First-principles data

Compound  Space group  System  Functional  Remark  Result
m-HfO2  -  N–H defect pair (N_O–H_i), at the O site with 4 Hf neighbors (average distance 2.20 Å), spin moment 1 μB in the -1 charge state and 0 μB in the -2 charge state, with the -1 charge state in a metastable structure  HSE06 hybrid DFT  one charge is never the lowest (negative U); the pair isn't bound at some charges  trap level E_t − E_v (-/2-) 2.82 eV; trap depth E_c − E_t (-/2-) 2.90 eV
α-quartz GeO2  -  As at the O position (AsO)  G₀W₀@r2SCAN + r2SCAN relaxation energies  the host's gap may be too narrow; not converged with the cell's size; not checked against measurements  trap level E_t − E_v (0/-) 5.12 eV
zinc-blende ZnSe  F-43m  interstitial Ru  r2SCAN with HSE06 band edges  a lower state may be missing; less sure for a partly filled d or f shell; the host's gap may be too narrow  trap level E_t − E_v (2+/+) 0.91 eV; trap depth E_c − E_t (2+/+) 1.51 eV; trap level E_t − E_v (+/0) 1.50 eV; trap depth E_c − E_t (+/0) 0.92 eV
4H-SiC  -  Fe at the Si position (FeSi), site 2b, first coordination shell 4 × C, average site–C distance 1.89 Å  DD-RSH-CAM  less sure for a partly filled d or f shell; this method missed its lab check  trap level E_t − E_v (+/0) 0.40 eV; trap depth E_c − E_t (+/0) 2.94 eV; trap level E_t − E_v (0/-) 0.88 eV; trap depth E_c − E_t (0/-) 2.45 eV
phosphorus atom replacing sulfur in a free-standing 2H-WS2 monolayer  -  -  r2SCAN+rVV10  depends on the cell's size; such values missed their lab check  trap level E_t − E_v (+/0) -0.30 eV; trap depth E_c − E_t (+/0) 2.28 eV; ε(+1/0) vs. vacuum -6.25 eV
β-Si3N4  -  interstitial Ti (Ti_i), ground-state structure at each charge state q  r2SCAN meta-GGA  not checked against measurements  trap level E_t − E_v (2+/+) 2.04 eV; pressure coefficient of the energy separation from the VBM up to the (+2/+1) level 1 meV/GPa; pressure coefficient of the energy separation from the (+2/+1) level up to the CBM 14 meV/GPa
S_ad on free-standing puckered single-layer SnS  -  -  HSE06 hybrid DFT  one charge is never the lowest in HSE06 (negative U); such values missed their lab check  trap level E_t − E_v (0/-) 1.86 eV; trap depth E_c − E_t (0/-) 0.37 eV; ε(0/-1) vs. vacuum -3.35 eV; trap level E_t − E_v (-/2-) 1.77 eV; trap depth E_c − E_t (-/2-) 0.46 eV; ε(-1/-2) vs. vacuum -3.44 eV
sellaite (MgF2)  -  S at the F position (SF)  HSE06 hybrid DFT  the host's gap may be too narrow; not checked against measurements  trap level E_t − E_v (+/0) 3.10 eV; trap depth E_c − E_t (+/0) 6.37 eV; trap level E_t − E_v (0/-) 5.64 eV; trap depth E_c − E_t (0/-) 3.83 eV
Au on Se's site in free-standing monolayer InSe  -  -  r2SCAN+rVV10 + spin-orbit coupling  such values missed their lab check  trap level E_t − E_v (0/-) 1.92 eV; trap depth E_c − E_t (0/-) 0.13 eV; ε(0/-1) vs. vacuum -4.32 eV
ZnInGaO4  R3m  Se on O's site, on the 3a site with 1 Ga + 3 Zn neighbours at a mean 1.98 Å  r2SCAN with HSE06 band edges  a lower state may be missing; the host's gap may be too narrow  trap level E_t − E_v (2+/+) 0.95 eV; trap depth E_c − E_t (2+/+) 2.08 eV; trap level E_t − E_v (+/0) 1.21 eV; trap depth E_c − E_t (+/0) 1.82 eV
zinc-blende InP  F-43m  Nb on In's site  HSE06 hybrid DFT  less sure for a partly filled d or f shell; a charge may not be stable  trap level E_t − E_v (2+/+) 0.20 eV; trap depth E_c − E_t (2+/+) 1.22 eV
zinc-blende AlAs  F-43m, no. 216  interstitial N (N_i)  G₀W₀@r2SCAN + r2SCAN relaxation energies  a lower state may be missing; not converged with the cell's size; not checked against measurements  trap level E_t − E_v (+/0) 0.44 eV; trap level E_t − E_v (0/-) 1.34 eV
c-Si  -  Cr substitutional (CrSi)  DD-RSH-CAM  may be too deep; less sure for a partly filled d or f shell; this method missed its lab check  trap level E_t − E_v (0/-) 0.87 eV; trap depth E_c − E_t (0/-) 0.22 eV
diamond-cubic Ge  Fd-3m  K on Ge's site  r2SCAN with HSE06 band edges + a hydrogenic model with r2SCAN's band mass  an unsure finite-size correction; not converged with the cell's size; spin-orbit coupling matters here, and is left out; this method missed its lab check  trap level E_t − E_v (0/-) 0.01 eV; trap depth E_c − E_t (0/-) 0.75 eV
alpha-quartz SiO2  -  O vacancy (VO), total magnetic moment 1 μB for q = +1 and 0 μB for q = 0, metastable configuration at q = +1  r2SCAN meta-GGA  one charge is never the lowest (negative U); this method missed its lab check  trap level E_t − E_v (+/0) 0.80 eV; trap depth E_c − E_t (+/0) 5.81 eV
ordered InAs0.25P0.75  P-43m, no. 215  interstitial Ta (Ta_i), ordered alloy  HSE06 hybrid DFT  a lower state may be missing; spin-orbit coupling matters here, and is left out; less sure for a partly filled d or f shell; a charge may not be stable; this method missed its lab check  trap level E_t − E_v (4+/3+) 0.39 eV; trap depth E_c − E_t (4+/3+) 0.76 eV; trap level E_t − E_v (3+/2+) 0.57 eV; trap depth E_c − E_t (3+/2+) 0.57 eV
ordered In0.75Al0.25As  P-43m, no. 215  interstitial Si (Si_i), ordered alloy  DD-RSH-CAM  a lower state may be missing; spin-orbit coupling matters here, and is left out; this method missed its lab check  trap level E_t − E_v (2+/0) 1.12 eV; trap depth E_c − E_t (2+/0) 0.04 eV
anatase TiO2  -  Ga at the Ti position (GaTi)  r2SCAN with HSE06 band edges  the host's gap is unsure; the carriers probably lie mostly on the host's atoms; this method missed its lab check  trap level E_t − E_v (3+/2+) 0.70 eV; trap depth E_c − E_t (3+/2+) 2.94 eV
hexagonal GaN  -  interstitial Ir (Ir_i), spin magnetic moments of 0 and 1 μB in charge states +1 and 0, respectively  HSE06 hybrid DFT  -  trap level E_t − E_v (+/0) 2.24 eV; trap depth E_c − E_t (+/0) 0.98 eV
AlSb  F-43m, no. 216  Ru at the Al position (RuAl)  HSE06 hybrid DFT  spin-orbit coupling matters here, and is left out; less sure for a partly filled d or f shell; a charge may not be stable  trap level E_t − E_v (0/-) 1.08 eV; trap depth E_c − E_t (0/-) 0.68 eV; trap level E_t − E_v (-/2-) 1.17 eV; trap depth E_c − E_t (-/2-) 0.59 eV
N occupying the oxygen site in amorphous 1:2:1 In-Ga-Zn oxide  -  O site with Zn–O = 1.99 Å, In–O = 2.16, 2.23 Å and Ga–O = 2.18 Å before defect formation  r2SCAN meta-GGA  a learned potential made the glass; not checked against measurements, and a related check on crystals missed; one site in one model  trap level E_t − E_v (+/-) 0.51 eV
α-AlF3  R-3c  interstitial Mo  DD-RSH-CAM  a lower state may be missing; less sure for a partly filled d or f shell; the carriers may be the host's own; a charge may not be stable; the host's gap may be too wide; this method missed its lab check  trap level E_t − E_v (4+/3+) 3.59 eV; trap depth E_c − E_t (4+/3+) 11.92 eV
ScAl7N8  Cm  W on Al's site, an ordered alloy, on the 2a site with 4 N neighbours at a mean 1.91 Å  DD-RSH-CAM  spin-orbit coupling matters here, and is left out; less sure for a partly filled d or f shell  trap level E_t − E_v (0/-) 5.08 eV; trap depth E_c − E_t (0/-) 0.94 eV; trap level E_t − E_v (-/2-) 5.45 eV; trap depth E_c − E_t (-/2-) 0.56 eV
oxygen interstitial (O_i) in amorphous In-Ga oxide with In:Ga = 1:1  -  at a site where it rests at charge 0 as a peroxide ion, with O bonded to In at 2.24 Å, In at 2.39 Å, In at 2.63 Å, and O bonded to In at 2.13 Å, In at 2.17 Å, Ga at 2.34 Å  r2SCAN meta-GGA  a learned potential made the glass; not checked against measurements, and a related check on crystals missed; one site in one model  trap level E_t − E_v (0/2-) 0.46 eV